isolated neutral Ca–Cr diatomic system, lowest electronic state found, head-on collision, by centre-of-mass energy by scalar-relativistic ωB97M-V (remark: not checked against measurements) => internuclear separation at closest approach for E = 1000 eV 0.4891 Å, internuclear separation at closest approach for E = 3000 eV 0.3273 Å
amorphous In-Zn oxide (In:Zn = 1:3), Zn atom (bonded to 4 O; 3.90 Å from the defect) (the higher in coupling of 2 such) at an O vacancy holding one H (charge -1; as H on metal; the missing O was bonded to 1 In and 3 Zn; nearest metals Zn at 1.5 Å, Zn at 2.0 Å, Zn at 2.1 Å, In at 2.1 Å and In at 3.5 Å) by HSE06 on r2SCAN geometries (remark: such values missed their lab check; a learned potential made the glass; it may ionize in a larger cell; metals trap two of the electrons, and in HSE06 such forms are almost never as stable as charge +1) => ⁶⁷Zn NQCC (C_Q) 20.7 MHz
substitutional Cl on the O site in amorphous In-Ga-O (In:Ga = 3:1), at an O site originally bonded to Ga at 1.81 Å, Ga at 1.99 Å, In at 2.10 Å, Fermi level at the conduction band minimum, against ½Cl2 and ½O2 by DD-PBE0 (remark: a learned potential made the glass; not checked against measurements; one site in one model) => defect formation energy, q = +1 2.53 eV
aqueous equilibrium [Ce(OH)(H2O)7]³⁺ ⇌ [CeO(H2O)6]²⁺ + H2O + H⁺ by r2SCAN-D4/SMD//B3LYP-D4 with 12 explicit outer waters (remark: the same calculation in ωB97M-V/SMD missed its lab check; the method's mean absolute error on like measurements is 2.6 log units) => pK_a at 25 °C 1.8
monoclinic hafnium dioxide, Cr<sub>Hf</sub>, charge +1, spin 1/2, about C1 symmetry, nucleus: Hf with 7 O at 2.02 to 2.25 Å, 3.1 Å from the atom with the most spin by r2SCAN on HSE06 geometries => spin density integrated over the atom's Voronoi cell 0.006 electrons
regular C-C bond with added H near the interface of SiO2 on the polar faces of 4H-SiC (model 4), 1.1 Å into the 4H-SiC from interface 1, the Si face, (0001), of 4H-SiC against SiO2 by HISS (remark: one site in one model; the defect moves or rebonds away from this site; the passivant doesn't stay bonded at the defect; not checked against measurements) => binding energy E<sub>b</sub> referenced to an isolated H atom, positive for a bound state, with the defect charge unchanged at +1 4.05 eV, binding energy relative to an isolated H atom (positive if bound) with the Fermi level at the 4H-SiC valence band maximum 2.83 eV
O<sub>2</sub>(ad) on a Ru(0001) slab preloaded with 2.5 acac ligands per nm², 1.59 nm² cell, acac: acetylacetonate by rev-vdW-DF2 (remark: an adsorbed state may be short-lived) => net charge of the adsorbed species by Bader analysis -0.99 e, work function change upon adsorption, ΔΦ 0.06 eV, highest unscaled harmonic adsorbate frequency ω<sub>max</sub> 625 cm^-1
zinc-blende SiGe (F-43m), Hf migration by the interstitial mechanism, an ordered alloy, path: the lowest for long-range travel, charge 0 by GGA-PBEsol (remark: a change of spin could lower the barrier; not checked against measurements) => migration energy 1.92 eV, migration volume (positive if pressure raises the barrier) 12.6 Å³, dE_m/dε for in-plane biaxial strain, (001) plane (ε > 0 in tension, min. over orientations) -94 meV/%, biaxial strain sensitivity of the activation energy for migration, (001) plane, tension positive, signed maximum over orientations -48 meV/%, minimum strain derivative of the migration barrier over orientations, uniaxial stress along [110] (tensile strain positive) -99 meV/%, maximum strain derivative of the migration barrier over orientations, uniaxial stress along [110] (tensile strain positive) 8 meV/%